Computed values

crystal	space group	system	functional	remark	result
amorphous phase of InGaZnO₄ (3 K/ps quench)	-	O atom (bonded to 2 In and 2 Zn; 3.41 Å from the defect) at interstitial H (charge +1; as a hydroxyl; nearest metals Zn at 2.4 Å, In at 2.6 Å, In at 2.7 Å, Zn at 2.9 Å and Zn at 3.0 Å)	HSE06 on r²SCAN geometries	such values missed their lab check; a learned potential made the glass	¹⁷O NMR quadrupolar coupling parameter C_Q 2.10 MHz
Al-W compound Al₅W	P6₃22, #182	-	r²SCAN + Boltzmann transport	this method missed its lab check	phonon-limited electrical resistivity along a at 673 K 24.0 μΩ cm; phonon-limited electrical resistivity along c at 673 K 34.7 μΩ cm; average electrical resistivity over crystal directions at 673 K, phonon scattering only 26.8 μΩ cm